With PBEsol on r²SCAN geometries, we obtain for a substitutional vanadium impurity at the Nb site in NbC [Fm-3m, #225] (remark: not checked against measurements; the ideal crystal is unstable in this method) a solution energy (against bulk V and bulk Nb) of 0.64 eV.

Calculations on F on O's site next to In on Hf's site in monoclinic HfO2 [P21/c] (charge +1, spin 1/2, on the O site with 3 Hf at a mean 2.08 Å, about C1 symmetry, nucleus: F with 2 Hf at 2.13 to 2.15 Å and 1 In at 2.38 Å, part of the defect, 2.8 Å from the atom with the most spin) with PBEsol on HSE06 geometries yield a net spin on the atom (in its Voronoi cell) of 0.001 electrons.

With r²SCAN on HSE06 geometries, we obtain for Hg on Si's site in beta-Si3N4 [P63/m] (charge -1, spin 1/2, about Cs symmetry) a net spin on all the Hg atoms of 0.15 electrons, a net spin on all the N atoms of 0.83 electrons and a net spin on all the Si atoms of 0.02 electrons.

With transition-state theory on PBEsol, we obtain for an isolated In adatom at the A-type step (square microfacet) of Pd(111) (remark: the same calculation in r2SCAN+rVV10 missed its lab check on barriers; the prefactor is assumed, and may be tenfold off) a rate per path of descending the step by exchange (25 °C) of 12000 s⁻¹, a rate per path of descending the step by exchange (100 °C) of 490000 s⁻¹, a rate per path of descending the step by exchange (250 °C) of 3.5e+07 s⁻¹ and a rate per path of descending the step by exchange (400 °C) of 3.8e+08 s⁻¹.

Calculations on a Zn atom (bonded to 4 O at 1.93 to 2.10 Å) in amorphous InZnO_x (In/Zn = 1/5) (quenched structure 6, no defects) with r²SCAN with semicore states (remark: such values missed their lab check; a learned potential made the glass) yield a quadrupole coupling C_Q of ⁶⁷Zn of -25.0 MHz.

With r²SCAN with HSE06 band edges, we obtain for a substitutional vanadium impurity at the Pb site in ZrPbO3 [Pbam, #55] (4h lattice site, first shell of 8 O atoms, mean neighbour separation 2.73 Å) (remark: less sure for a partly filled d or f shell; the host's gap is unsure; this method missed its lab check) a transition level above valence band (0/-2) of 3.52 eV and a transition level below conduction band (0/-2) of 0.33 eV.

Calculations on HCOOH adsorbed on the clean GaN(10-10) surface (molecular adsorbate, areal density 1.01 nm⁻²) with r²SCAN+rVV10 (remark: at best metastable, as a reacted form is lower in r2SCAN+rVV10) yield a deformation energy of the surface of 0.57 eV, a deformation energy of the adsorbate of 2.39 eV, an interaction energy of the deformed adsorbate and surface of -4.75 eV, a nonlocal dispersion term of the adsorption energy of -0.25 eV, a zero-point energy change on adsorption of 0.08 eV and a highest harmonic wavenumber of the adsorbate of 3539 cm-1.

With DFT (r2SCAN), we obtain for an O vacancy with added H near the Al2O3/In0.5Ga0.5As(110) interface (on the amorphous Al2O3 side, 0.3 Å from interface 1 between Al2O3 and the top (110) face of In0.5Ga0.5As) (remark: one site in one model; includes a wider rearrangement of the stack; the passivant doesn't stay bonded at the defect; its depth differs with its charge; not checked against measurements) a binding energy (positive if bound) relative to a free H atom (Fermi level at the VBM of In0.5Ga0.5As) of 2.70 eV, a binding energy (positive if bound) relative to a free H atom (Fermi level at mid-gap of In0.5Ga0.5As) of 2.60 eV and a binding energy (positive if bound) relative to a free H atom (Fermi level at the CBM of In0.5Ga0.5As) of 2.51 eV.

Calculations on vacancies created by randomly removing Si atoms in FeSi2 [P4/mmm, #123] (9% of Si sites or 6.2 defects per 100 total sites, initial magnetic moments parallel) with DFT-PBEsol (remark: not fully relaxed) yield a shortest distance from Fe to the nearest Fe of 2.27 Å, a shortest distance from Fe to the nearest Si of 2.19 Å and a shortest distance from Si to the nearest Si of 2.32 Å.

Calculations on an O atom (bonded to 1 Si at 1.63 Å and 2 In at 2.19 to 2.44 Å; 3.4 Å from the defect's centre; 1.8 Å into the amorphous InGaZnO4 from the interface) at an O vacancy with added N (charge -1; 1.3 Å into the amorphous InGaZnO4 from the interface) in a stack of a-SiO2-coated a-InGaZnO4 with HSE06 ΔSCF (remark: atoms' shifts narrowly missed their lab check; one small model of the interface) yield a core-level O 1s binding-energy shift (relative to the mean line inside the amorphous InGaZnO4 without the defect) of -0.72 eV.

Calculations on an ordered monolayer of the carboxylic acid C9H18O2 (R-COOH → RCOO* + ½ H2, R = octyl) on unmodified rhenium (0001) (coverage 3.81 molecules nm⁻², 1 per surface cell) with rev-vdW-DF2 yield a number of gauche bonds in the tails of 0 per cell, a mean number of bonds to the surface of 2 per molecule and a mean bond length from the molecule's O to the surface's Re of 2.14 Å.

Calculations on an O atom (bonded to 3 Ga; 2.45 Å from the defect) at an O vacancy holding two H (charge +2; as one H on metal and a hydroxyl; the missing O was bonded to 1 In, 1 Ga and 2 Zn; nearest metals Zn at 1.9 Å, Zn at 2.0 Å, Ga at 2.2 Å, In at 2.4 Å and Ga at 3.5 Å) in amorphous oxide with a metal composition of In:Ga:Zn = 1:4:1 with LAK on r²SCAN geometries (remark: such values missed their lab check; a learned potential made the glass; the structure isn't a minimum in HSE06) yield a quadrupole coupling C_Q of ¹⁷O of 4.41 MHz.

Calculations on the reaction Ti(CH3CH(CH3)O)2* → Ti(CH3CH(CH3)O)* + CH3CH(CH3)O* on Si/Ti-terminated Ti5Si3(0001) with optB88-vdW//rev-vdW-DF2 (remark: the same calculation in rev-vdW-DF2 missed its lab check; the program warned about an electronic state; the saddle has no imaginary mode on a rigid slab) yield an activation barrier from the adsorbed reactant of 0.69 eV.

Calculations on a pair made of a missing Zn atom and a substitutional Al impurity at the Zn site in ZnGaInO4 [P2/m, #10] (cation-ordered structure, total magnetic moment 1 μB for q = +2 and 0 μB for q = +1) with HISS + one-dimensional multiphonon theory with HSE06 coupling (remark: one charge is never the lowest (negative U); other routes probably dominate; such values missed their lab check badly, and real capture can be far faster) yield a direct multiphonon capture cross-section at 300 K (electron capture at charge +2) of 9.1e-16 cm².

With DD-PBE0 on HSE06 geometries, we obtain for W on In's site next to a vacancy of In in bixbyite In2O3 [Ia-3] (charge +1, spin 1/2, on the In site with 6 O at a mean 2.18 Å and the In site with 6 O at a mean 2.19 Å, about C1 symmetry, nucleus: In with 6 O at 2.13 to 2.22 Å, 4.15 Å from the atom with the most spin) (remark: this charge is never the stable one; the isotropic part lacks core polarization) an isotropic ¹¹⁵In hyperfine coupling a of -17.8 MHz and an axial ¹¹⁵In hyperfine coupling b (A∥ = a + 2b) of 0.76 MHz.

With DFT-PBEsol, we obtain for adsorbed atomic S on the (110) surface of Mo [Im-3m] (unreconstructed, with the step along [1-11], on the vicinal (5 4 -1) surface with terraces 11.5 Å wide, one S per 8.1 Å of step, with S at the step, bonded to 2 Mo of the terrace and 1 Mo of the step's foot) a height above the unrelaxed step edge of -0.46 Å, an offset from the unrelaxed step edge towards the lower terrace of 2.98 Å and a shortest S-Mo distance of 2.41 Å.

Calculations on the reaction Hf(NH3)Cl4* → Hf(NH3)Cl3* + Cl* on Hf/N-terminated HfN(100) with rev-vdW-DF2 yield a Hf-Cl distance in the transition state (breaking bond) of 3.49 Å, a magnitude of the transition state's imaginary frequency (rigid slab) of 74 cm-1, a net Bader charge on the adsorbate in the transition state of -1.11 e and a zero-point correction to the forward barrier of -0.02 eV.

With RPBE//rev-vdW-DF2, we obtain for the surface reaction Si2H6* + Br* ⟶ SiH3SiH2* + HBr* over Si-terminated NbSi2(10-12) with 6.5 nm⁻² of preadsorbed Br (slab cell with a surface area of 1.53 nm²) (remark: the barrier may be too high, as the path starts above the reactants' lowest state; the surface itself rearranges; the layer rearranges into a higher form than its reference, and a lower one may exist; it binds differently on the clean surface; the clean surface's value is doubtful) an energy of the transition state less that on the clean surface, both relative to the gas of 2.63 eV.

With DD-r²SCAN, we obtain for Zn on Sn's site in rutile SnO2 [P42/mnm] (net spin 1 μB at charge -1 and 0 μB at charge -2) a mass-weighted displacement ΔQ between the charge states (-1/-2) of 3.30 amu^½ Å and a largest displacement of an atom between the charge states (-1/-2) of 0.17 Å.

Calculations on an In atom (bonded to 6 O; 2.74 Å from the defect) at interstitial H (charge +1; as a hydroxyl; nearest metals Zn at 2.2 Å, In at 2.5 Å, In at 2.7 Å, Zn at 2.8 Å and Zn at 2.9 Å) in amorphous InZnO_x (In/Zn = 1/2) with HSE06 on r²SCAN geometries (remark: such values missed their lab check, which had only other elements; a learned potential made the glass) yield a quadrupole coupling C_Q of ¹¹⁵In of -308 MHz.

With r²SCAN ΔSCF on r²SCAN+rVV10 geometries, we obtain for a C atom (in C2H5S; bonded to 2 H, C and S) of reacted EtSH (split into C2H5S (on C) and H (on C)) on clean diamond C(100)(2×1), symmetric-dimer reconstruction (adsorbed at an areal density of 0.99/nm²) (remark: its lab check passed, but had no case like this; other products may be lower) a core-level C 1s binding energy (from the vacuum level of the adsorbate-free surface, calibrated to one measured line) of 290.54 eV, a core-level C 1s binding-energy shift (relative to the substrate's own line) of -0.41 eV, an initial-state part of the C 1s shift (relative to the substrate's own line) of -0.97 eV and a final-state (screening) part of the C 1s shift (relative to the substrate's own line) of 0.56 eV.

With transition-state theory on PBEsol with r²SCAN+rVV10's prefactor, we obtain for a single Sn adatom on bare InAs(110) (remark: the same calculation in r2SCAN+rVV10 missed its lab check on barriers; the adatom is metastable, as it's lower once it enters or rearranges the surface) a rate per path of hopping in the easiest direction (25 °C) of 3400 s⁻¹, a rate per path of hopping in the easiest direction (100 °C) of 190000 s⁻¹, a rate per path of hopping in the easiest direction (250 °C) of 1.9e+07 s⁻¹ and a rate per path of hopping in the easiest direction (400 °C) of 2.4e+08 s⁻¹.

With binary-encounter-Bethe (BEB) theory on Hartree-Fock orbitals with an ωB97M-V threshold, we obtain for gaseous GaMe2(SH) (name: dimethyl(sulfanyl)gallium) (remark: this method missed its lab check) a peak total electron-impact ionization cross section of 12.8 Å².

With PBEsol ΔSCF on r²SCAN+rVV10 geometries, we obtain for an Al atom (bonded to 4 Cl) of intact adsorbed Al2Cl6 on hydroxylated α-Al2O3(0001), with 15.3 bridging OH per nm² (coverage 0.73 per nm²) (remark: its lab check passed, but had no case like this; partly dissociated, with a bond stretched by over 18%) a core-level Al 2p3/2 binding-energy shift (relative to the substrate's own line) of 1.25 eV.

With transition-state theory on PBEsol with r²SCAN+rVV10's prefactor, we obtain for a lone Ni adatom on 1.5% biaxially compressed Ru(0001) (remark: not checked against measurements) a rate per path of hopping in the easiest direction (25 °C) of 4.1e+08 s⁻¹, a rate per path of hopping in the easiest direction (100 °C) of 2.5e+09 s⁻¹, a rate per path of hopping in the easiest direction (250 °C) of 2e+10 s⁻¹ and a rate per path of hopping in the easiest direction (400 °C) of 6.3e+10 s⁻¹.

Calculations on an O atom (neighbours Ga at 2.11 Å (which has 5 O), In at 2.18 Å (6 O), In at 2.18 Å (6 O), In at 2.31 Å (5 O)) in amorphous InGaO_x (In/Ga = 1/2) (melt-quench model no. 2, without defects, 1 eV smearing, energy calibration from the experimental ZnO peak position) with r²SCAN with half a core hole (remark: such values missed their lab check; a learned potential made the glass) yield an onset of the O K-edge absorption (where the cross-section reaches 0.25 Mb) of 531.18 eV, a centroid of the O K-edge absorption (over 528 to 548 eV) of 538.27 eV, a peak energy of the O K-edge absorption (1st of 3 peaks) of 533.6 eV, a peak energy of the O K-edge absorption (2nd of 3 peaks) of 535.4 eV and a peak energy of the O K-edge absorption (3rd of 3 peaks) of 538.2 eV.

With TASK, we obtain for interstitial H near the interface of amorphous Al2O3 on bixbyite In2O3(001) (2.3 Å into the bixbyite In2O3 from interface 1, bonded to 1 O at charge +1, bonded to 2 In at charge -1) (remark: one site in one model; one charge is only metastable; its depth differs with its charge; the same calculation in HSE06 missed its lab check) a transition level above valence band of bixbyite In2O3 (+1/-1) of 2.78 eV.

With DFT (r2SCAN), we obtain for substitutional C on the Si site with added H near the HfO2/Si(001) interface (3.2 Å deep in Si, interface 1, top HfO2/Si(001) interface) (remark: one site in one model; the passivant doesn't stay bonded at the defect; its depth differs with its charge; not checked against measurements) a passivation reaction energy (negative if exothermic) exchanging atoms with H2 molecules (Fermi level at mid-gap of Si) of -0.41 eV.

Calculations on amorphous gallium zinc oxide (Ga:Zn = 2:1 in atomic ratio) with interstitial hydrogen (sample #8, 168 atoms) with DD-PBE0 + transition-state theory with r²SCAN prefactors (remark: a learned potential made the glass; the activation energy is too high, to judge by measurements) yield a log10 of the defect's diffusivity in cm²/s (at 300 °C, Fermi level at the conduction band minimum, with trapping at charge -1) of -20.8 and a log10 of the defect's diffusivity in cm²/s (at 400 °C, Fermi level at the conduction band minimum, with trapping at charge -1) of -17.9.

Calculations on bulk solid SbBr3 (molecular solid, space group: Pnma, formula units per primitive cell: 4) with r²SCAN-D4//rev-vdW-DF2 (remark: the same calculation in rev-vdW-DF2 missed its lab check on differences between like compounds) yield a static sublimation energy (no vibrations) of 72.0 kJ/mol, a sublimation enthalpy at 298 K of 67.2 kJ/mol and a D4 dispersion part of the static sublimation energy of 36.3 kJ/mol.

Calculations on S on O's site in beta-Ga2O3 [C2/m] (on the O site with 3 Ga neighbours at a mean 1.91 Å, net spin 0 μB at charge +4 and 1 μB at charge +3, in a metastable form at charge +4) with hybrid DFT (HSE06) (remark: it has rearranged away from the named sites; the same atoms are lower as another defect; a lower electronic state was found; one charge is never the lowest (negative U); one vibration describes it poorly; the host also self-traps holes; such barriers missed their lab check, and real ones can be far lower) yield a classical capture barrier from the configuration-coordinate curves (hole capture at charge +3) of 0.36 eV.

Calculations on migration of the P interstitial in Ti2N [P4_2/mnm, #136] (P sitting on an N site, N displaced, slowest direction, in-plane (001)) with PBEsol + harmonic transition-state theory on rescaled r²SCAN geometries and vibrations (remark: not checked against measurements; the lowest interstitial has a host atom off its site, which may take a high barrier to reach; in the undisturbed crystal it would dissolve less, bind to vacancies more strongly and perhaps move faster; one saddle of the network is mostly a move of host atoms, with an assumed prefactor; a lower path may have been missed; reaching this path from the most stable site may cost more) yield a log10 of the diffusivity in m²/s (100 °C) of -44.8, a log10 of the diffusivity in m²/s (400 °C) of -27.8, a log10 of the diffusivity in m²/s (800 °C) of -20.0, an activation energy of diffusion (Arrhenius slope at 400 °C) of 2.82 eV and a log10 of the diffusion prefactor D0 in m²/s (400 °C) of -6.7.